* Si-Si bond oxidation by H₂O₂ in water (silicon cluster model Si(SiH₃)₂(OH)-SiH₃), microsolvated by 2 additional H2O, c(etchant) = 1 mol/L, oxidation in multiple steps: DLPNO-CCSD(T)/CBS//B3LYP-D4 plus ωB97M-V/SMD solvation (remark: this method missed its lab check; the change with temperature is unreliable) log10 of the Eyring rate constant per bond (s⁻¹) at 80 °C and 1 M etchant -5.5
* amorphous SiO2 with 4.1 OH per nm², full inhibitor layer of trimethoxy(propyl)silane (bound by Si(nPr)(OMe)3 + H* → SiC5H13O2* + CH4O), 1.45 nm² cell, 2.8 molecules per nm²: r2SCAN+rVV10 (remark: one patch of a glass that a learned potential made; the slab has a lower form; this layer may not form) widest opening diameter with the most weakly bound molecule removed 4.2 Å, fraction of the surface shadowed by the molecules' van der Waals spheres 0.97, largest pinhole diameter 0.7 Å, average elevation of the molecules' outermost atoms above the surface 4.7 Å
* formation of the AsH₃⁺ fragment ion via e⁻ + In(AsH₃) → In + AsH₃⁺ + 2e⁻ in the gas phase: r2SCAN-D4//ωB97X-D3(BJ) (remark: not checked against measurements) 0 K thermochemical threshold energy 9.84 eV
* β-Si3N4 in P63/m, vacancy of N next to a vacancy of Si, on the N site with 3 Si neighbours at a mean 1.74 Å, net spin 0 μB at charge -1 and 1 μB at charge -2, in a metastable form at charge -2: HSE06 (remark: a lower electronic state was found; one charge is never the lowest (negative U); one vibration describes it poorly; such barriers missed their lab check, and real ones can be far lower) classical e⁻ capture barrier (CCD curve crossing, q_initial = -1) 0.00 eV, Marcus electron-capture barrier, q = -1 0.01 eV, ΔEb for hole capture, q = -2 (classical, from potential energy curves along the configuration coordinate) 0.05 eV, Marcus hole-capture barrier, q = -2 0.00 eV
* Ta in Im-3m, off-center F on Ta's site: PBEsol (remark: not checked against measurements) ΔEf relative to the most stable F site 1.09 eV
* second transition state in the aqueous cleavage of the Si-H bond of Si(GeH3)3-H (a cluster model of SiGe) by OH⁻, 3 further explicit waters, etchant at 1 mol/L, associative path; at this point: Si-H breaks: ωB97M-V/SMD//B3LYP-D4 Wiberg bond index of the Si–H bond to the leaving group 0.17, intrinsic atomic orbital (IAO) charge on the Si center 0.61 e, net atomic charge of the leaving H from IAO population analysis -0.46 e
* peroxide O-O bond arising from self-trapping of holes (net charge +2) in amorphous In-Ga-Zn-O with [In]:[Ga]:[Zn] = 3:2:1, on atoms within a few Å of an O site at the top of the valence band, originally bonded to Zn at 1.90 Å, Ga at 1.90 Å, Zn at 1.97 Å, In at 2.18 Å: HSE06 (relaxed in HSE06) (remark: a learned potential made the glass; not checked against measurements, and a related check on crystals missed; one site in one model; includes a lasting rearrangement of the glass) effective electron–electron correlation energy U -0.29 eV
* dissociation of adsorbed CH₃N(CH₂)CHCHNCH₃ into adsorbed CH₃N(CH)CHCHNCH₃ and H on the Co/Si-terminated CoSi(100) surface: r2SCAN+rVV10//rev-vdW-DF2 (remark: not checked against measurements; the slab's lower magnetic state isn't used) reaction energy E_rxn, non-interacting separate adsorbates 0.22 eV
* the reaction Al(CH3)3Cl* → Al(CH3)2Cl* + CH3* on W(110): RPBE//rev-vdW-DF2 (remark: a bond is so stretched that an adsorbate may be little more than its pieces; the barrier may be far too high, as the path may not begin at the reactant's lowest pose; the path may not begin at the reactant's pose) transition-state energy relative to the adsorbed reactant 1.19 eV
* adsorbate-free (111) surface of CoSi₂ with Si/Co/Si as its top three atomic layers, C atom (bonded to 3 H and N; one of 3 alike) of intact adsorbed NMe3, surface coverage 0.91 nm⁻²: RPBE ΔSCF on r2SCAN+rVV10 geometries (remark: its lab check passed, but had no case like this) C 1s XPS peak position on a Fermi-referenced binding-energy scale calibrated with one measured line 285.82 eV
* F-terminated amorphous HfO₂ (6.7 F nm⁻²), reaction aniline → NHPh* + H* (by N-H scission), 10 Pa gas pressure, 1.19 nm² cell: transition-state theory on r2SCAN+rVV10 (remark: this method missed its lab check on sticking probabilities; one patch of a glass that a learned potential made; the slab has a lower form; with estimated vibrations) log10 of the reverse rate constant in s⁻¹ at 250 °C 11.9
* clean Mo(110) surface, C atom (in CH3Al; bonded to 3 H and Al) of the adsorbed product of the step AlMe2* → AlMe* + Me* (earlier: AlMe3 monomer dissociates at its bond to Me), surface coverage 0.89 nm⁻²: r2SCAN on r2SCAN+rVV10 geometries (remark: the product may have lower forms; a charge-transfer final state, so the main line may lie higher) Bader charge on C in the core-hole state, including the charge of the hole -1.36 e, ΔN_Bader of the adsorbate (core-hole state minus ground state, overestimates charge transfer) 0.95
* individual Ni atom on substrate-free graphene with an isolated C monovacancy: RPBE on r2SCAN+rVV10 geometries (remark: the same calculation in r2SCAN+rVV10 missed its lab check) binding energy at the global-minimum site with respect to the free atom, positive if bound 5.87 eV, ΔETS for atom permeation, referenced to the gas-phase atom -3.85 eV, lowest-energy-site energy with respect to an adatom on the pristine monolayer -5.11 eV, energy at the top of the pass-through path measured from the adatom state on the pristine monolayer -3.10 eV
* a-Ta₂O₅ (4.7 OH/nm²), C atom (in C6H18N3Ti; bonded to 3 H and N; one of 6 alike) of the adsorbed product of the step O-H* + Ti(NMe2)4 → O-Ti(NMe2)3* + HNMe2, surface coverage 0.79 nm⁻²: HSE06 ΔSCF on r2SCAN+rVV10 geometries (remark: not checked against measurements; one small patch, and a learned potential made the glass; the surface is metastable, as it has a lower form; the product may have lower forms) C 1s photoemission binding-energy shift ΔEb from the C site bonded to 3 H and N in an isolated TDMAT molecule -0.85 eV
* electron-impact dissociative attachment of MoCl(NH₂) gas forming Mo(NH₂) and Cl⁻: PBE0-D3(BJ)//ωB97X-D3(BJ) (remark: not checked against measurements; a structure keeps a stray imaginary mode) 0 K thermochemical threshold energy 0.90 eV
* reaction Si2* → 2 Si* on Al-terminated θ-CuAl2(001): harmonic transition-state theory on optB88-vdW//rev-vdW-DF2 (remark: the same calculation in rev-vdW-DF2 missed its lab check on barriers; an earlier saddle may be higher; no saddle was found on the path) log10 of the forward rate constant in s⁻¹ at 200 °C 11.8, log10 of the forward rate constant in s⁻¹ at 300 °C 12.1, log10 of the forward rate constant in s⁻¹ at 400 °C 12.4, 300 °C reverse rate constant per site at unit coverages, log10(k/s⁻¹) 6.7
* gaseous SO2I2⁺, doublet, in loosely held pieces, cation of: diiododioxosulfur: ωB97X-D3(BJ) Hirshfeld charge of the sulfur atom 0.58 e, min. signed Hirshfeld charge on one O atom -0.23 e, most positive oxygen Hirshfeld atomic charge -0.20 e, min. signed Hirshfeld charge on one I atom 0.42 e, most positive iodine Hirshfeld atomic charge 0.43 e, Hirshfeld atomic spin population of sulfur 0.00
* B1 titanium carbide, B hopping between interstitial positions, path: the lowest for long-range travel: r2SCAN (remark: not checked against measurements) minimum eigenvalue of ΔPij = Pij(saddle) − ⟨Pij(ground state)⟩, averaged over orientations, P being the elastic dipole tensor (positive for expansion) -0.6 eV, intermediate principal value of the saddle-point elastic dipole tensor relative to the orientation-averaged ground state (positive = expansive) 0.6 eV, largest eigenvalue of ΔPij = Pij(saddle) − ⟨Pij(ground state)⟩ averaged over orientations (positive for lattice expansion) 17.6 eV
* gas-phase abstraction Pt(CH3)2(cod) + CH3 → Pt(CH2)(CH3)(cod) + CH4, cod: 1,5-cyclooctadiene: transition-state theory with Eckart tunneling on ωB97M-V//ωB97X-D3(BJ) (remark: not checked against measurements) base-10 logarithm of the limiting high-pressure rate constant k∞ in cm³ molecule⁻¹ s⁻¹ at 100 °C -18.6, base-10 logarithm of the limiting high-pressure rate constant k∞ in cm³ molecule⁻¹ s⁻¹ at 200 °C -17.6, base-10 logarithm of the limiting high-pressure rate constant k∞ in cm³ molecule⁻¹ s⁻¹ at 300 °C -16.9, base-10 logarithm of the limiting high-pressure rate constant k∞ in cm³ molecule⁻¹ s⁻¹ at 400 °C -16.3
* 8-formula-unit SrTiO₃ perovskite supercell with 4 Hf substituted for Ti, one quasi-random cell, stress-free, space group Cc, pseudocubic axes a ≤ b ≤ c, single domain at 0 K and fixed strain: r2SCAN+rVV10 with PBEsol's Born charges and ε∞ (remark: this method missed its lab check; a very soft mode makes the permittivity uncertain along one axis; the cell is polar, so this may be a frozen ferroelectric's response; omits the quantum motion that keeps real SrTiO3 non-polar) static relative permittivity εr (lowest principal value) 41.7, second-largest principal static dielectric constant 59.0, static relative permittivity εr (maximum principal value) 79.6
* reaction Rh(C2H4)2(acac)(g) → Rh(s) + 2 C2H4(g) + 3/2 C2H2(g) + 2 CO(g) + 2 H2(g), acac: acetylacetonate: ωB97M-V with measured sublimation enthalpies (remark: this method missed its lab check) ΔH_298K for the reaction 4.90 eV
* a free-standing (-111) film of 2 cation layers cut from monoclinic (P21/c) ZrO2, bare: HSE06 on r2SCAN+rVV10 geometries (remark: not checked against measurements) specific surface energy (mean of both faces) 1.0 J/m^2, ΔE_tot w.r.t. the bulk P21/c phase 703.4 meV per cation, absolute vacuum-level difference between the two surfaces 0.00 eV
* cubic SrTiO3 in Pm-3m, Co on Ti's site, with the pure elements as reservoirs: rev-vdW-DF2 with HSE06 band edges (remark: not checked against measurements) defect formation energy at mid-gap 6.96 eV, defect charge state q (EF at midgap) -1 e
* bulk HfF4 in C2/c, etch reaction HfF4(s) + 4 C2H6(g) → Hf(C2H5)4(g) + 4 HF(g): HSE06-D3(BJ)//r2SCAN+rVV10 (remark: only r2SCAN+rVV10 has a lab check's verdict) net reaction energy per atom removed 12.06 eV
* Y-substituted m-phase ZrO₂ (P21/c) with an Y cation fraction of 12.5% and a compensating O-vacancy fraction of 3.12%, σ = 0, single SQS configuration, Zr₂₈Y₄O₆₂: r2SCAN+rVV10 mass density 5.672 g/cm3, effective polar phonon frequency 338 1/cm
* reaction Al(CH3CH(CH2)CH3)2(EtCp)* → Al(CH3CH(CH2)CH3)(EtCp)* + CH3CH(CH2)CH3* on Al/Ni-terminated NiAl(110): rev-vdW-DF2 transition-state Al–C bond length for the bond being broken 3.12 Å, TS imaginary mode frequency with a frozen slab (absolute value) 41 1/cm, Q_ads^TS (Bader, net) -0.34 e, zero-point energy contribution to the forward activation barrier -0.01 eV
* zinc-blende ZnS in F-43m, vacancy of S next to interstitial H, in its lowest form at each charge: HSE06 (remark: the pair may not be bound; not checked against measurements) hydrostatic strain-induced shift in formation energy for charge state q = +3 at ΔV/V = -1.5%, with EF at the valence band maximum 265 meV, hydrostatic strain-induced shift in formation energy for charge state q = +3 at ΔV/V = +1.5%, with EF at the valence band maximum -266 meV, strain-induced change in formation energy of the defect in charge state +3 with the Fermi level at the valence band maximum, most favourable orientation, (001) biaxial strain of -2% 399 meV, strain-induced change in formation energy of the defect in charge state +3 with the Fermi level at the valence band maximum, most favourable orientation, (001) biaxial strain of +2% -54 meV, formation enthalpy change of the defect in charge state +3 with uniaxial loading along [110] to -1% strain, preferred orientation, Fermi energy at the valence-band edge 182 meV, formation enthalpy change of the defect in charge state +3 with uniaxial loading along [110] to +1% strain, preferred orientation, Fermi energy at the valence-band edge -13 meV
* CH₃C(CH₂)(CH₃)N(ads) → CH₃C(CH₂)CH₃(ads) + N(ads) on Si-terminated tetragonal WSi₂(112): rev-vdW-DF2 (remark: not checked against measurements) reaction energy E_rxn, non-interacting separate adsorbates 0.11 eV
* F_O in amorphous In-Ga-Zn-O (In:Ga:Zn = 1:2:1), O site originally coordinated by two Ga (1.95, 1.98 Å), one Zn (2.03 Å) and one In (2.16 Å): HSE06 (relaxed in HSE06) (remark: a learned potential made the glass; not checked against measurements; one site in one model; includes a lasting rearrangement of the glass) incorporation energy of ½F₂ into the O vacancy (initial charge 0, final charge +1, Fermi energy at the CBM, negative if exothermic) -4.29 eV, incorporation energy of ½F₂ into the O vacancy (initial charge +2, final charge +1, Fermi energy at the CBM, negative if exothermic) -4.77 eV
* YZn12 in I4/mmm, r2SCAN structure: HSE06 ρ₀λ product along a (constant mean free path approximation) 20.3 ×10⁻¹⁶ Ω m², ρλ along the c axis at constant λ 11.1 ×10⁻¹⁶ Ω m², ρλ product (constant mean free path, from the direction-averaged conductivity) 15.9 ×10⁻¹⁶ Ω m²
* bare a-InGaZnO₄, C atom (bonded to O and Mo; one of 6 alike) of intact adsorbed Mo(CO)6, surface coverage 0.86 nm⁻²: r2SCAN ΔSCF on r2SCAN+rVV10 geometries (remark: its lab check passed, but had no case like this; one small patch, and a learned potential made the glass) C 1s BE (vs. E_vac of the adsorbate-free surface, one-point calibration to experiment) 293.22 eV
* La-doped monoclinic HfO₂ (P21/c) with 6.25% of cation sites doped, charge-compensating O vacancies on 1.56% of O sites and uncompensated O vacancies on a further 3.12%, σ = 0, single SQS configuration, Hf₃₀La₂O₆₁: r2SCAN+rVV10 average Born effective charge of La 3.61 e, average Born effective charge of Hf 5.08 e, average Born effective charge of O -2.61 e